DFT results

BEEF-vdW gives MnPt5Ga4 (space group P4/mmm, tetragonal) a V/N of 15.5 A^3/atom.